Calculations on Sn3IrRh2La3 (space group P-62m) with r²SCAN yield an electric field gradient Vzz at Sn of -8.24 ×10²¹ V/m² and an asymmetry parameter of the electric field gradient at Sn of 0.55.